Calculated properties

Ag2CuSn in Pmm2 / DFT-PBE (remark: doubtful: it includes the strain energy of another functional's geometry) / energy of formation: 0.06 eV/atom
ZrTiN₂ in P6̄m2, hexagonal / PET-OMAD-S (machine-learned potential) / energy of formation: -1.85 eV/atom
Pb₃HfZr₂O₉ in P3m1, trigonal / MACE-MPA-0 (machine-learned potential) / energy of formation: -2.64 eV/atom
BePb3S3Se in R3m / DFT-PBEsol / energy of formation: -0.39 eV/atom
Na₃Cl₂F in I4/mmm, tetragonal / PBE+D3(BJ) (remark: doubtful: it includes the strain energy of another functional's geometry) / energy of formation: -2.17 eV/atom
InAl3Sb2As2 in Amm2 / MACE-MPA-0 (machine-learned potential) / energy of formation: -0.25 eV/atom
PtCu₂Al in P2/m, monoclinic / DFT-PBEsol / energy of formation: -0.42 eV/atom
HfZr₃O₈ in P4̄2m, tetragonal / DFT (LDA) / energy of formation: -3.96 eV/atom
Ge3P4 in P63/m / PET-MAD-S 1.6 (machine-learned potential) / energy of formation: 0.26 eV/atom
VWCN in R3m, rhombohedral / DFT-PBE / energy of formation: -0.34 eV/atom
NbVO₄ in P6̄m2, hexagonal / DFT (LDA) / energy of formation: -2.40 eV/atom
Cd₂Ge₂S₃Te in Pmmm, orthorhombic / SevenNet-l3i5 (machine-learned potential) / energy of formation: -0.26 eV/atom
Ba₂CaTi₃O₉ in Cmmm, orthorhombic / DFT-PBEsol / energy of formation: -3.20 eV/atom
As₄Sb₂STe₈ in C2/m, monoclinic / DFT-r2SCAN (remark: doubtful: it includes the strain energy of another functional's geometry) / energy of formation: -0.01 eV/atom
CoRh4Al5 in P4/m / BLYP (remark: doubtful: it includes the strain energy of another functional's geometry) / energy of formation: -0.91 eV/atom
Na₂YAgBr₆ in Fm3̄m, cubic / MACE-MPA-0 (machine-learned potential) / energy of formation: -1.46 eV/atom
TaSiC₂ in P6₃mc, hexagonal / MACE-MPA-0 (machine-learned potential) / energy of formation: -0.07 eV/atom
YNaOS in P3m1, trigonal / DFT-PBEsol / energy of formation: -1.96 eV/atom
PtPdAu₂ in P2/m, monoclinic / SevenNet-0 (machine-learned potential) / energy of formation: 0.00 eV/atom
Bi₂RuAlO₆ in R3̄, rhombohedral / DFT-PBE (remark: doubtful: it includes the strain energy of another functional's geometry) / energy of formation: -1.43 eV/atom
C₇Sn in P3m1, trigonal / DFT-PBEsol / energy of formation: 0.89 eV/atom
Mg₂Hg₂OF₆ in Pmmn, orthorhombic / PBE+D3(BJ) (remark: doubtful: it includes the strain energy of another functional's geometry) / energy of formation: -2.29 eV/atom
Na₂AgInP₂ in P4̄m2, tetragonal / PET-OMAD-S (machine-learned potential) / energy of formation: -0.25 eV/atom
Zr₃Mg in Pm3̄m, cubic / DFT-r2SCAN (remark: doubtful: it includes the strain energy of another functional's geometry) / energy of formation: 0.04 eV/atom
anhydrite (CaSO₄) in Cmcm, orthorhombic / DFT-PBE / energy of formation: -2.13 eV/atom; vs lab value: formation enthalpy -1434.5 kJ/mol (anhydrite, 298 K)
In₂GaAlAs₄ in Pm, monoclinic / PBE+D3 (remark: doubtful: it includes the strain energy of another functional's geometry) / energy of formation: -0.38 eV/atom
CaCdBr₄ in C2/m, monoclinic / PBEsol+D3 / energy of formation: -1.91 eV/atom
FeReS₄ in P2/m, monoclinic / DFT-PBEsol / energy of formation: -0.53 eV/atom
Tl₂Ga₂SeTe₃ in Cmcm, orthorhombic / DFT-PBEsol / energy of formation: -0.40 eV/atom
MnCo₂Ni in P4mm, tetragonal / WC (remark: doubtful: it includes the strain energy of another functional's geometry) / energy of formation: 0.06 eV/atom
Fe2CoPt3Ni2 in Pmmm / MACE-MPA-0 (machine-learned potential) / energy of formation: -0.18 eV/atom
HfZr3Si4 in Pm / DFT-PBE / energy of formation: -0.94 eV/atom